Calculated properties

Within r²SCAN, ordered GaAs0.25P0.75 (space group No. 215) is found to have a maximum longitudinal piezoelectric stress coefficient of 0.20 C/m², a maximum longitudinal piezoelectric strain coefficient of 1.4 pC/N, a max. shear d coefficient of 2.4 pC/N, a hydrostatic piezoelectric strain coefficient (magnitude) of 0.0 pC/N, a largest longitudinal piezoelectric voltage constant of 13.4 mV m/N and a maximum thickness-mode electromechanical coupling coefficient k_t² of 0.2 %.
Ba8In8O19 (space group Cm) was studied in r²SCAN, where its maximum longitudinal piezoelectric stress coefficient equals 0.44 C/m², its maximum longitudinal piezoelectric strain coefficient equals 5.0 pC/N, its max. shear d coefficient equals 9.6 pC/N, its hydrostatic piezoelectric strain coefficient (magnitude) equals 2.4 pC/N, its largest longitudinal piezoelectric voltage constant equals 36.5 mV m/N and its maximum thickness-mode electromechanical coupling coefficient k_t² equals 1.0 %.
Within r²SCAN, CuLa2S5Sb (space group No. 46) is found to have a maximum longitudinal piezoelectric stress coefficient of 1.68 C/m², a maximum longitudinal piezoelectric strain coefficient of 21.4 pC/N, a max. shear d coefficient of 27.0 pC/N, a hydrostatic piezoelectric strain coefficient (magnitude) of 15.3 pC/N, a largest longitudinal piezoelectric voltage constant of 76.6 mV m/N and a maximum thickness-mode electromechanical coupling coefficient k_t² of 10.9 %.
Within r2SCAN+U and HSE06, SrNiF4 (space group Cmc21) is found to have a maximum longitudinal piezoelectric stress coefficient of 0.88 C/m², a hydrostatic piezoelectric strain coefficient (magnitude) of 1.5 pC/N, a largest longitudinal piezoelectric voltage constant of 187 mV m/N, a maximum thickness-mode electromechanical coupling coefficient k_t² of 7.5 %, a peak electromechanical coupling k² of the shear thickness mode of 43.5 % and a largest effective transverse piezoelectric coefficient of a clamped film of 1.79 C/m².
HfMgO6V2 (space group No. 1) was studied in r2SCAN+U and HSE06, where its maximum longitudinal piezoelectric stress coefficient equals 0.66 C/m², its maximum longitudinal piezoelectric strain coefficient equals 3.2 pC/N, its max. shear d coefficient equals 6.2 pC/N, its hydrostatic piezoelectric strain coefficient (magnitude) equals 1.4 pC/N, its largest longitudinal piezoelectric voltage constant equals 24.9 mV m/N and its maximum thickness-mode electromechanical coupling coefficient k_t² equals 1.2 %.
Within r²SCAN, Al3ClGe3Li4O12 sodalite is found to have a maximum longitudinal piezoelectric stress coefficient of 0.24 C/m², a maximum longitudinal piezoelectric strain coefficient of 3.0 pC/N, a max. shear d coefficient of 5.1 pC/N, a hydrostatic piezoelectric strain coefficient (magnitude) of 0.0 pC/N, a largest longitudinal piezoelectric voltage constant of 60.5 mV m/N and a maximum thickness-mode electromechanical coupling coefficient k_t² of 1.1 %.
Bi2Ca4Te (space group No. 122) was studied in r2SCAN+rVV10 and r2SCAN, where its maximum longitudinal piezoelectric stress coefficient equals 0.25 C/m², its maximum longitudinal piezoelectric strain coefficient equals 6.0 pC/N, its max. shear d coefficient equals 11.4 pC/N, its hydrostatic piezoelectric strain coefficient (magnitude) equals 0.0 pC/N, its largest longitudinal piezoelectric voltage constant equals 36.7 mV m/N and its maximum thickness-mode electromechanical coupling coefficient k_t² equals 0.6 %.
In2S3TeZn (space group No. 1) was studied in r2SCAN+rVV10 and r2SCAN, where its maximum longitudinal piezoelectric stress coefficient equals 0.43 C/m², its maximum longitudinal piezoelectric strain coefficient equals 6.7 pC/N, its max. shear d coefficient equals 11.7 pC/N, its hydrostatic piezoelectric strain coefficient (magnitude) equals 1.0 pC/N, its largest longitudinal piezoelectric voltage constant equals 77.0 mV m/N and its maximum thickness-mode electromechanical coupling coefficient k_t² equals 2.4 %.
Within r2SCAN+rVV10 and r2SCAN, BaGe2La2S8 (space group No. 9) is found to have a maximum longitudinal piezoelectric stress coefficient of 0.28 C/m², a maximum longitudinal piezoelectric strain coefficient of 12.7 pC/N, a max. shear d coefficient of 19.3 pC/N, a hydrostatic piezoelectric strain coefficient (magnitude) of 1.8 pC/N, a largest longitudinal piezoelectric voltage constant of 113 mV m/N and a maximum thickness-mode electromechanical coupling coefficient k_t² of 1.3 %.
Within r2SCAN+rVV10 and r2SCAN, Cd4TeSeS2 (space group I-42m) is found to have a maximum longitudinal piezoelectric stress coefficient of 0.26 C/m², a maximum longitudinal piezoelectric strain coefficient of 6.1 pC/N, a max. shear d coefficient of 10.7 pC/N, a hydrostatic piezoelectric strain coefficient (magnitude) of 0.0 pC/N, a largest longitudinal piezoelectric voltage constant of 67.9 mV m/N and a maximum thickness-mode electromechanical coupling coefficient k_t² of 0.9 %.
Within r²SCAN, Al5N3O3 (space group No. 25) is found to have a maximum longitudinal piezoelectric stress coefficient of 0.69 C/m², a maximum longitudinal piezoelectric strain coefficient of 5.1 pC/N, a max. shear d coefficient of 10.8 pC/N, a hydrostatic piezoelectric strain coefficient (magnitude) of 1.0 pC/N, a largest longitudinal piezoelectric voltage constant of 87.9 mV m/N and a maximum thickness-mode electromechanical coupling coefficient k_t² of 3.9 %.
Within r2SCAN+rVV10 and r2SCAN, AgGeInTe4 (space group No. 82) is found to have a maximum longitudinal piezoelectric stress coefficient of 0.16 C/m², a maximum longitudinal piezoelectric strain coefficient of 4.3 pC/N, a max. shear d coefficient of 8.5 pC/N, a hydrostatic piezoelectric strain coefficient (magnitude) of 0.0 pC/N, a largest longitudinal piezoelectric voltage constant of 35.1 mV m/N and a maximum thickness-mode electromechanical coupling coefficient k_t² of 0.4 %.
Within r2SCAN+rVV10 and r2SCAN, defect chalcopyrite HgIn2Te4 (space group I-4) is found to have a maximum longitudinal piezoelectric stress coefficient of 0.24 C/m², a maximum longitudinal piezoelectric strain coefficient of 5.8 pC/N, a max. shear d coefficient of 11.0 pC/N, a hydrostatic piezoelectric strain coefficient (magnitude) of 0.0 pC/N, a largest longitudinal piezoelectric voltage constant of 46.5 mV m/N and a maximum thickness-mode electromechanical coupling coefficient k_t² of 0.8 %.
CrO6PtTa (space group No. 102) was studied in PBEsol+U, where its maximum longitudinal piezoelectric stress coefficient equals 0.60 C/m², its maximum longitudinal piezoelectric strain coefficient equals 1.5 pC/N, its max. shear d coefficient equals 1.2 pC/N, its hydrostatic piezoelectric strain coefficient (magnitude) equals 1.2 pC/N, its largest longitudinal piezoelectric voltage constant equals 9.0 mV m/N and its maximum thickness-mode electromechanical coupling coefficient k_t² equals 0.5 %.
B7FMn3O13 (space group No. 161) was studied in r2SCAN+U and HSE06, where its maximum longitudinal piezoelectric stress coefficient equals 0.50 C/m², its maximum longitudinal piezoelectric strain coefficient equals 2.8 pC/N, its max. shear d coefficient equals 3.5 pC/N, its hydrostatic piezoelectric strain coefficient (magnitude) equals 2.0 pC/N, its largest longitudinal piezoelectric voltage constant equals 51.2 mV m/N and its maximum thickness-mode electromechanical coupling coefficient k_t² equals 2.3 %.
GeIO6Rb (space group No. 149) was studied in r²SCAN, where its maximum longitudinal piezoelectric stress coefficient equals 0.01 C/m², its maximum longitudinal piezoelectric strain coefficient equals 0.2 pC/N, its max. shear d coefficient equals 1.5 pC/N, its hydrostatic piezoelectric strain coefficient (magnitude) equals 0.0 pC/N, its largest longitudinal piezoelectric voltage constant equals 2.4 mV m/N and its maximum thickness-mode electromechanical coupling coefficient k_t² equals 0.0 %.